Computed values

Calculations on the Fe-Co-Ni-Pd compound FeCo4NiPd2 (Cm) with BEEF-vdW (remark: doubtful: it includes the strain energy of another functional's geometry) yield a mixing enthalpy with respect to Pm FeCo4Pd3 and Pm FeCo4Ni3 of 13.69 meV per atom. With PET-MAD-S 1.6 (machine-learned potential), we obtain for double perovskite Ba2MgMoO6 a Voigt–Reuss–Hill shear modulus of 81.48 GPa, an E_VRH of 201.8 GPa, an elastic stiffness c11 of 214.7 GPa, an elastic stiffness c12 of 85.28 GPa, an elastic stiffness c44 of 95.06 GPa and a Poisson's ratio ν_H in the Hill approximation of 0.238. With r²SCAN, we obtain for Ru-site Ni (site 1 of 3) in Sc-Ru-Fe compound Sc6Ru5Fe (C2/m) (on 1 of 10 sublattice sites) a ΔE_sub of -0.05 eV. With MACE-MPA-0 (machine-learned potential), we obtain for SrCoNiP2 (strontium cobalt nickel phosphide) (I-4m2) a bulk modulus K of 71 GPa. With LAK, we obtain for neutral antisite S on the Se sublattice (site 2 of 3) in Hf2S5Se3Ta2 (P3m1) (relative to the pure elements, supercell of 36 atoms) (remark: doubtful: it includes the strain energy of another functional's geometry) a formation enthalpy of -0.74 eV. Calculations on Co2Cs4F2SSe3 (Cm) with PET-OMat-S (machine-learned potential) yield a volume per atom of 24.6 Å³ per atom. Calculations on a neutral I vacancy in calcium iodide (R-3m) (36-site supercell) with r2SCAN0 yield a calculated widest DOS gap near the Fermi level E_F of 2.815 eV, a calculated energy gap between occupied and unoccupied states of 2.388 eV, a total magnetization of the cell of 1 μ_B and a largest atomic spin magnetic moment of 0.041 μ_B. In experiments on undoped CaI2 (P-3m1), the band gap is 6.0 eV. Calculations on Hf substituting for Ti in TiTa6W (Pm-3) (1 in 4) with rMS-RPBEl (remark: doubtful: it includes the strain energy of another functional's geometry) yield a ΔE_sub of 0.44 eV. With r²SCAN, we obtain for MgZnIn4Si2N8 (Amm2) a density of 5.788 g/cm3, a mean nearest-neighbor separation of 1.900 Å, a unit-cell parameter a of 6.718 Å, a lattice constant b of 6.718 Å, a unit-cell edge length c of 9.118 Å and a Mg–neighbour distance averaged over the 4 closest atoms of 2.120 Å. Calculations on the (100) Al2AsBP2 surface (I-4m2) (thickness t = 9.1 Å) with HSE06 yield an E_vac − E_CBM of 4.81 eV. With HSE06, we obtain for the (11-20) face of Mo-Ru compound MoRu7 (P-6m2) (thickness t = 4.1 Å) (remark: doubtful: it includes the strain energy of another functional's geometry) a surface energy σ of 3.21 J m⁻². With HSE06, we obtain for a neutral Zn vacancy (next to 4 Ir, 1 Sr and 5 Zn) in Sr-Ir-Zn compound SrIr5Zn7 (C2) (26-site supercell) an electronic density of states near the Fermi level (within about 0.4 eV) of 0.378 states/eV per atom. With HSE06, we obtain for the (100) face of Zr-Co-Bi compound Zr3CoBi (P21/m) (thickness t = 13.5 Å) a calculated VBM–CBM gap of 0.00 eV. Calculations on HgTlF6 (mercury thallium fluoride) (P-1) with rev-vdW-DF2 (remark: doubtful: the average over energy may be far from the value at the Fermi level itself, and can even change the other way) yield an electronic density of states near the Fermi level (within about 0.2 eV) of 0.620 states/eV per atom. Calculations on the (010) surface of Ta4W3 (Cm) (4.8 Å film) with PBEsol yield a calculated VBM–CBM gap of 0.00 eV. Calculations on the Ta-W-Ru compound Ta3WRu2 (P4/mmm) with r2SCAN+SOC yield an electronic density of states near the Fermi level (within about 0.2 eV) of 0.686 states/eV per atom. Calculations on the (110) face of AgSnSb (silver tin antimonide) (F-43m) (thickness t = 7.1 Å) with HSE06 yield a calculated minimum direct band gap of 0.673 eV. With HSE06, we obtain for Fr2TlTaO4 (francium thallium tantalum oxide) (Imm2) a calculated widest DOS gap near the Fermi level E_F of 4.792 eV and a calculated energy gap between occupied and unoccupied states of 4.792 eV. With r²SCAN, we obtain for neutral antisite Ni on the Li sublattice in LiNiF3 (lithium nickel fluoride) (R-3) (40-site supercell) (remark: doubtful: the moment doesn't fit the electron count, so bands are partly filled on this k-mesh) a total magnetization of the cell of 1.587 μ_B and a largest atomic spin magnetic moment of 1.719 μ_B. With r2SCAN+rVV10, we obtain for a neutral Pb vacancy (next to 3 S and 3 Se) in MgPb2S2Se (P3m1) (relative to the pure elements, supercell of 24 atoms) a formation enthalpy of 2.68 eV. With r²SCAN, we obtain for Rh-site Pt in A15 Cr3Rh (on 1 of 8 sublattice sites) a unit-cell parameter a of 4.600 Å, a ⟨d_NN⟩ (dopant site, 12-fold coordination) of 2.602 Å and a relative variation of the volume per atom of 0.420 %. Calculations on the (010) surface of VCr (Cmmm) (10.4 Å film) with r²SCAN yield a WF of 4.98 eV. Calculations on Ge-site Si in CaNiAgGe (calcium nickel silver germanide) (P4/nmm) (on 1 of 8 sublattice sites) with HSE06 yield a ΔE_sub of -0.18 eV. Calculations on FePd2Pt2 (Cm) with EAM (force field) yield a bulk modulus K of 258 GPa. Calculations on As-site Si in AsGa4NP2 (P-4m2) (on 1 of 4 sublattice sites) with PBEsol (remark: doubtful) yield a total magnetization of the cell of 0.259 μ_B and a largest atomic spin magnetic moment of 0.055 μ_B. Calculations on Hf2Mg3Sb8SrZr2 (C2/m) with PBEsol yield a volume per atom of 26.0 Å³ per atom. With N12, we obtain for Ga-site Pt in niobium gallium carbide MAX phase (on 1 of 8 sublattice sites) (remark: doubtful: it includes the strain energy of another functional's geometry) a ΔE_sub of 0.31 eV. Calculations on the (110) surface of Nb4VRu (P4/mmm) (11.2 Å film) with BLYP yield a calculated VBM–CBM gap of 0.00 eV. Calculations on vanadium-site Ti in VMnCoSi (vanadium manganese cobalt silicide) (F-43m) (on 1 of 8 sublattice sites) with BEEF-vdW (remark: doubtful: it includes the strain energy of another functional's geometry) yield a ΔE_sub of -0.62 eV. Calculations on Cd2Hg2SSe3 (P3m1) with HISS yield a calculated VBM–CBM gap of 0.92 eV. With r²SCAN, we obtain for a neutral S vacancy (3-fold site) in a sheet of SSe3SnTi (36-site supercell) (remark: doubtful: the result may have an error that comes from the set-up or the analysis) an average nearest-neighbor outward relaxation at the defect site of 0.491 Å. With PBEsol, we obtain for NpPt (Cmcm) a net magnetization of 1.95 μ_B/atom.